Computed values

[r2SCAN+rVV10] C14H8Br2F2O2 (P21/c): carbon 2p occupation number per atom = 2.7, VBM-referenced center of mass of the occupied C 2p partial DOS = -4.87 eV, hydrogen 1s occupation number per atom = 0.7, VBM-referenced center of mass of the occupied H 1s partial DOS = -5.85 eV, oxygen 2p occupation number per atom = 4.2, VBM-referenced center of mass of the occupied O 2p partial DOS = -5.50 eV
[r2SCAN+U] Mn₂VF₈ (I4̄2m, no. 121) (remark: elastically unstable): theoretical density = 4.21 g/cc
[r2SCAN+rVV10] AuGaBi₃ (Ima2, no. 46): Au–Ga nearest-neighbor distance = 2.49 Å, Ga–Bi nearest-neighbor distance = 2.76 Å, Bi–Bi nearest-neighbor distance = 3.10 Å
[DFT-HSE06] C₅H₆N₂O₂S (P1̄, no. 2): theoretical minimum direct band gap = 3.75 eV, theoretical band gap with SOC = 3.60 eV